Computed values

In0.3125Ga0.6875As0.125Sb0.875/AlAs0.375Sb0.625 on GaSb(001) was studied in HSE06 + spin-orbit coupling, where its conduction band discontinuity ΔEc (positive if higher in the second layer) equals 0.451 eV, its valence band discontinuity ΔEv (positive if higher in the first layer) equals 0.542 eV, its computed band gap Eg of the first layer equals 0.333 eV and its computed band gap Eg of the second layer equals 1.33 eV. Within HSE06 + spin-orbit coupling, Sn0.09375Si0.90625/Ge0.09375Si0.90625 on Si0.75Ge0.25(001) is found to have a conduction band discontinuity ΔEc (positive if higher in the second layer) of -0.0562 eV, a valence band discontinuity ΔEv (positive if higher in the first layer) of 0.225 eV, a computed band gap Eg of the first layer of 0.818 eV and a computed band gap Eg of the second layer of 0.986 eV. Within HSE06 + spin-orbit coupling, Si0.8125Ge0.1875/Si0.78125Ge0.21875 on Si(001) is found to have a conduction band discontinuity ΔEc (positive if higher in the second layer) of 0.00846 eV, a valence band discontinuity ΔEv (positive if higher in the first layer) of -0.0330 eV, a computed band gap Eg of the first layer of 0.980 eV and a computed band gap Eg of the second layer of 0.956 eV. In0.8125Al0.1875As/AlAs0.25Sb0.75 on In0.875Al0.125As(001) was studied in HSE06 + spin-orbit coupling, where its conduction band discontinuity ΔEc (positive if higher in the second layer) equals 0.994 eV, its valence band discontinuity ΔEv (positive if higher in the first layer) equals -0.195 eV, its computed band gap Eg of the first layer equals 0.676 eV and its computed band gap Eg of the second layer equals 1.47 eV. Within a dielectric-dependent hybrid + spin-orbit coupling, NaNbO3/NaSbO3 on NdGaO3(001) (remark: this method failed a lab check: barrier for electrons) is found to have a conduction band discontinuity ΔEc (positive if higher in the second layer) of -0.606 eV. Within HSE06 + spin-orbit coupling, CdSe/Zn0.5Hg0.5Te on ZnTe(001) is found to have a conduction band discontinuity ΔEc (positive if higher in the second layer) of 0.373 eV, a valence band discontinuity ΔEv (positive if higher in the first layer) of -1.07 eV, a computed band gap Eg of the first layer of 1.38 eV and a computed band gap Eg of the second layer of 0.685 eV. NaSbO3/AgTaO3 on SrTiO3(001) was studied in a dielectric-dependent hybrid + spin-orbit coupling (remark: this method failed a lab check: barrier for electrons), where its conduction band discontinuity ΔEc (positive if higher in the second layer) equals 1.29 eV. Within HSE06 + spin-orbit coupling, Zn0.25Cd0.75Se/Zn0.25Mg0.75S0.25Se0.75 on InP(001) is found to have a conduction band discontinuity ΔEc (positive if higher in the second layer) of 0.962 eV, a valence band discontinuity ΔEv (positive if higher in the first layer) of 0.720 eV, a computed band gap Eg of the first layer of 1.51 eV and a computed band gap Eg of the second layer of 3.19 eV.